{"compound": "alpha-LiMgP (211)", "method": "r2SCAN+rVV10", "surface energy [J/m²]": 1.2}
{"compound": "Fe2VAl intermetallic", "space_group": "Fm-3m", "system": "(111)-oriented surface, spin-restricted", "method": "DFT-r2SCAN", "remark": "may be polar", "surface energy [J/m²]": 3.9}
{"compound": "U8TiMo2Ru intermetallic", "space_group": "Pmmm", "system": "(112)-oriented surface", "method": "DFT (LDA)", "surface energy [J/m²]": 2.5}
{"compound": "Al2PSe (0001)", "space_group": "P-3m1", "method": "r2SCAN+rVV10", "surface energy [J/m²]": 0.1}
{"compound": "calcium pyrovanadate (100)", "space_group": "P-1", "method": "DFT-r2SCAN", "surface energy [J/m²]": 0.5}
{"compound": "lanthanum bismuth telluride (LaBi3Te6)", "space_group": "C2/m", "system": "(10-1)-oriented surface", "method": "DFT-r2SCAN", "surface energy [J/m²]": 0.2}
{"compound": "Zr6PbTe", "space_group": "Pm-3", "system": "(111) surface", "method": "r2SCAN+rVV10", "surface energy [J/m²]": 1.4}
{"compound": "Mg2SeS", "space_group": "R-3m", "system": "(10-17) surface", "method": "r2SCAN+rVV10", "surface energy [J/m²]": 0.7}
{"compound": "KMg2ScSe2S2", "space_group": "P-3m1", "system": "(01-14) surface", "method": "DFT-r2SCAN", "surface energy [J/m²]": 0.5}
{"compound": "MgHf9Ga2Sb4", "space_group": "I-42m", "system": "(111) surface", "method": "r2SCAN+rVV10", "surface energy [J/m²]": 1.8}
{"compound": "yttrium tungsten boride (YWB4)", "space_group": "Cmmm", "system": "(021)-oriented surface", "method": "r2SCAN+rVV10", "surface energy [J/m²]": 3.1}
{"compound": "cesium magnesium tin chloride (Cs2MgSnCl6)", "space_group": "Fm-3m", "system": "(311)-oriented surface", "method": "DFT-r2SCAN", "remark": "perhaps lowered by a distortion", "surface energy [J/m²]": 0.2}
{"compound": "Hg2TlBi2 intermetallic", "space_group": "I4/mmm", "system": "(102)-oriented surface", "method": "r2SCAN+rVV10", "surface energy [J/m²]": 0.4}
{"compound": "palladium platinum telluride (PdPt2Te3)", "space_group": "P6_3/mmc", "system": "(10-16)-oriented surface", "method": "r2SCAN+rVV10", "surface energy [J/m²]": 0.6}
{"compound": "silver bismuth oxide (Ag3BiO3)", "space_group": "R3c", "system": "(10-11)-oriented surface", "method": "r2SCAN+rVV10", "surface energy [J/m²]": 0.8}
{"compound": "BaSr3In6Ga2Ge15 (12-32)", "space_group": "R3", "method": "DFT-r2SCAN", "remark": "perhaps lowered by a distortion", "surface energy [J/m²]": 0.7}